crystal & space group & case & theory & remark & surface formation energy [J/m²] \\
\hline
In2S3 & R-3c & (0001) surface, 6.0 Å film & DFT-PBE & - & 0.2 \\
aluminum monoxycarbide(11-20) surface & P-6m2, no. 187 & t_film = 5.2 Å & DFT-r2SCAN & - & 1.5 \\
CaPtGa(010) surface & Pnma, no. 62 & t_film = 8.8 Å & PET-OMAD-S (machine-learned potential) & - & 1.0 \\
BAlN2(010) surface & Pmn2_1, no. 31 & t_film = 20.2 Å & RPBE & doubtful: it includes the strain energy of another functional's geometry & 5.1 \\